| Formula | Space group | Case | Functional | Result |
|---|---|---|---|---|
| rhombohedral Bi | R-3m, No. 166 | -1.6% (11-20) biaxial strain | mBEEF | DOS near E_F (about ±0.2 eV) 0.074 states/eV per atom; E_strain 3.868 meV/atom; average in-plane stress (tensile positive) -1.129 GPa |
| rhombohedral NbO2 | R3m, No. 160 | - | r²SCAN+D3(BJ) | DOS near E_F (about ±0.2 eV) 0.733 states/eV per atom; ⟨v_F⟩ 2.340 10⁵ m/s |
| tetragonal LaHf2In3 | P4/mmm, No. 123 | - | optB88-vdW | DOS near E_F (about ±0.2 eV) 0.764 states/eV per atom |
| trigonal Hf2Zr2As | P-3m1, No. 164 | - | WC | DOS near E_F (about ±0.2 eV) 0.901 states/eV per atom |
| tetragonal Ti3Au2Ga | P4/mmm, No. 123 | fixed Ti3Pt2Ga cell | SG4 | DOS near E_F (about ±0.2 eV) 0.987 states/eV per atom |
| tetragonal BaLuIn2 | P4/mmm, No. 123 | - | r²SCAN+SOC | DOS near E_F (about ±0.2 eV) 0.654 states/eV per atom; ⟨v_F⟩ 5.016 10⁵ m/s |
| CuZn2Ga | P63/mmc | - | HSE06 hybrid DFT | DOS near E_F (about ±0.2 eV) 0.256 states/eV per atom |
| V2AlC MAX phase | - | -0.5% (11-20) biaxial strain | TM | DOS near E_F (about ±0.2 eV) 0.547 states/eV per atom; E_strain 0.759 meV/atom; average in-plane stress (tensile positive) -1.694 GPa |
| TaCu2 | Immm | - | r²SCAN+SOC | DOS near E_F (about ±0.2 eV) 0.328 states/eV per atom; ⟨v_F⟩ 5.186 10⁵ m/s |
| rhombohedral Ta4Mo | R-3m, No. 166 | +0.75% uniaxial deformation along [11-20] | HISS | DOS near E_F (about ±0.2 eV) 0.781 states/eV per atom; E_strain 0.512 meV/atom; stress along the uniaxial loading direction (positive for tension) 1.544 GPa |
| PdCu2Sn2 | P-6m2 | - | DFT (PBEsol) | DOS near E_F (about ±0.2 eV) 0.281 states/eV per atom; Voigt–Reuss–Hill shear modulus 31.46 GPa; Young's modulus (Voigt–Reuss–Hill average) 86.26 GPa; c11 158.1 GPa; c12 114.1 GPa; c13 57.77 GPa |
| LuNi4Sn | F-43m | - | r2SCAN meta-GGA | DOS near E_F (about ±0.2 eV) 0.804 states/eV per atom; direction-averaged Drude plasma frequency 2.937 eV; ρ_0λ averaged over transport directions 17.51 10⁻¹⁶ Ω m² |
| rhombohedral Mg2RuGa3 | R-3m, No. 166 | -2% (0001) biaxial strain | HSE06 hybrid DFT | DOS near E_F (about ±0.2 eV) 0.266 states/eV per atom; E_strain 7.757 meV/atom; average in-plane stress (tensile positive) -4.009 GPa |
| hexagonal TaReSi | P-62m, No. 189 | - | BEEF-vdW | DOS near E_F (about ±0.2 eV) 0.674 states/eV per atom |
| tetragonal Hf4Ru | I4/m, No. 87 | at a pressure of 6 GPa | HSE06 hybrid DFT | DOS near E_F (about ±0.2 eV) 0.839 states/eV per atom |
| tetragonal Sc3HfCu2 | P4/mmm, No. 123 | - | DFT-LDA | DOS near E_F (about ±0.2 eV) 0.898 states/eV per atom |